DFT results

Compound	Symmetry	System	Functional	Remark	Result
aqueous complexation reaction [RuF(OH)(H₂O)₄]2+ + HF = [RuF₂(H₂O)₄]2+ + H₂O	-	-	PBE0-D3(BJ)/SMD//B3LYP-D4 with no outer waters	not checked against measurements, and ωB97M-V/SMD's mean absolute error on binding constants is 8.1 log units	log10 of the equilibrium constant at 25 °C 0.1
w-indium mononitride	-	interstitial O	DD-RSH-CAM	-	distance from the O atom to its nearest neighbour, N (charge +2) 1.23 Å; distance from the O atom to its nearest neighbour, N (charge +1) 1.34 Å
TiN(100) (clean surface)	-	reaction C5H4N* + H2O → pyridine + OH* at a full inhibitor layer of pyridine (bound by pyridine → C5H4N* + ½ H2; 4.5 per nm²), 1.78 nm² cell, gas at 10 Pa	transition-state theory on r2SCAN+rVV10	this method missed its lab check on layers' densities and losses	log10 of the net rate per site in s⁻¹, ignoring competing reactions (150 °C) 4.0; log10 of the net rate per site in s⁻¹, ignoring competing reactions (250 °C) 4.7; log10 of the net rate per site in s⁻¹, ignoring competing reactions (350 °C) 4.7; log10 of the net rate per site in s⁻¹, ignoring competing reactions (450 °C) 4.6
the gas-phase reaction Al(CH2tBu)Cl2 → AlCl2 + CH2tBu	-	-	a collision-limit estimate on PBE0-D3(BJ)	not checked against measurements	log10 of an upper bound on the high-pressure rate constant in s⁻¹ (200 °C) -15.7; log10 of an upper bound on the high-pressure rate constant in s⁻¹ (300 °C) -9.5; log10 of an upper bound on the high-pressure rate constant in s⁻¹ (400 °C) -5.1
clean Si(001)-2×1	-	band of the Si-N stretch of NH2 bonded to Si (mixed with the motion of the slab's own bonds; one mode per cell) at the reacting site after the step NH3(g) → NH2* + H* (at the two atoms of one dimer (bare Si and bare Si)), 2.4 nm² cell	rev-vdW-DF2	the product may have lower forms	harmonic wavenumber 810 cm-1
AlCl₃ on an unpassivated rutile GeO₂(110) surface	-	intact molecule, surface coverage 0.93 nm^-2	HSE06-D3//r2SCAN+rVV10	not checked against measurements; depends on the slab's thickness; counts from the monomer, though the vapour can be largely dimers	adsorption energy (negative if bound) -2.82 eV
adsorbed Ta(HBr)(NH)Br<sub>2</sub> species on the N-terminated (10-11) facet of ε-phase TaN	-	-	rev-vdW-DF2	this method missed its lab check; some starts fell apart, so it may be short-lived	formation energy (against Ta(s), HBr(g), NH3(g) and H2(g)) -6.05 eV
gas-phase dissociation MgH(NEtMe) → Mg(NEtMe) + H	-	-	ωB97M-V//ωB97X-D3(BJ)	not checked against measurements	bond dissociation energy at 0 K 3.11 eV
C	Fd-3m	interstitial C next to interstitial H, charge 0, spin 1/2, about Cs symmetry, nucleus: C with 4 C at 1.50 to 1.56 Å, 2.21 Å from the atom with the most spin, mean of 2 alike	r2SCAN on HSE06 geometries	-	net spin on the atom (in its Voronoi cell) 0.032 electrons
the reaction B2* → 2 B* on Rh(211)	-	-	harmonic transition-state theory on RPBE//rev-vdW-DF2	-	log10 of the forward rate constant in s⁻¹ (200 °C) 9.4; log10 of the forward rate constant in s⁻¹ (300 °C) 10.0; log10 of the forward rate constant in s⁻¹ (400 °C) 10.5; log10 of the backward rate constant in s⁻¹ (300 °C, per site at unit coverages) 0.7
HexSH adsorbed on amorphous Si3N4 with 4.3 NH2 and 4.3 NH per nm²	-	coverage 0.86 per nm², intact	ωB97M-V//r2SCAN+rVV10	not checked against measurements; one small patch, and a learned potential made the glass; the surface is metastable, as it has a lower form	adsorption energy (negative if bound) -0.90 eV
adsorbed C<sub>6</sub>H<sub>6</sub> layer on Si-terminated h-MoSi<sub>2</sub>(10-11)	-	1.07 nm² cell	optB88-vdW//rev-vdW-DF2	not checked against measurements; the surface itself rearranges; at best metastable in rev-vdW-DF2; a forced packing, past saturation	mean adsorption energy per adsorbate (negative if bound) (3.7 per nm²) 0.46 eV